Calculated properties

Compound  Symmetry  Method  net magnetization [μB/atom]
TcSrO3  Pm-3m  DFT (r2SCAN)  0.00
IrK2Cl4F2  C2/m  DFT (r2SCAN)  0.11
Y3La2Ge4  P21/c  DFT (r2SCAN)  0.04
NpCdPb2O6  P21/c  DFT (r2SCAN)  0.00